We ran DFT (r2SCAN) on Ag8Sn3 (C2/m) and found that its ρ(300 K) is 15.2 μΩ-cm.